First-principles data

crystal & space group & functional & result \\
\hline
AlSn2Bi & Pmn21 & r2SCAN+rVV10 & D_calc 5.88 g/cm^3; energy relative to competing phases 18 meV/atom; atomisation energy per atom 3.29 eV/atom; DOS(E_F) 0.01 per eV per atom \\
NbOF & P2/m, No. 10 & PET-OMat, harmonic, on a structure that the potential relaxed and DFT didn't & wavenumber of the lowest-lying q = 0 optical phonon computed with an ML potential (negative for an unstable mode) 36 cm-1; MLIP highest zone-center phonon frequency without the non-analytical correction 595 cm-1; MLIP-predicted frequency of the softest cell-doubling mode (negative for an unstable mode) -19 cm-1; most negative phonon frequency (MLIP, 0 if no imaginary modes) -19 cm-1; maximum phonon frequency (machine-learning potential) 644 cm-1 \\